Within HISS, an O vacancy defect near the polar-face SiO2/4H-SiC interface, model no. 3 (depth 2.7 Å from interface 1 into amorphous SiO2, 4H-SiC Si face (0001), site bonded to 2 Si) (remark: one site in one model; shallow levels aren't counted) is found to have a stable charge state at the VBM of 4H-SiC of 2 e and a stable charge state at the CBM of 4H-SiC of 0.00 e.